Computed values

1. F-Si(100) surface (2×1, 1 F on each dimer atom), etch step (*Si)SiF3 + H2O(g) → *SiH + SiF3(OH)(g) (H2O breaking the last Si-Si back bond; once the site has reacted with 2 F2), simulation box with 1.18 nm² in-plane area: r²SCAN+rVV10 (remark: its k-points omit Γ, so the gap may be too wide; may include the relief of strain in an etched pit) highest occupied level of the slab (after the step, with any gaseous product gone, relative to vacuum) -6.77 eV, lowest unoccupied level of the slab (after the step, with any gaseous product gone, relative to vacuum) -5.15 eV
2. α-cristobalite SiO2(101) with 4.9 F per nm², etch step (*O)SiF3 + HF(g) + NH3(g) → *OH + NH3(g) + SiF4(g) (HF breaking the last Si-O back bond, with NH3 as the proton's relay; once the site has reacted with 2 HF), 1.63 nm² cell: r²SCAN+rVV10 highest occupied level of the slab (before the step, relative to vacuum) -9.17 eV, lowest unoccupied level of the slab (before the step, relative to vacuum) -2.26 eV, highest occupied level of the slab (after the step, with any gaseous product gone, relative to vacuum) -9.21 eV, lowest unoccupied level of the slab (after the step, with any gaseous product gone, relative to vacuum) -2.24 eV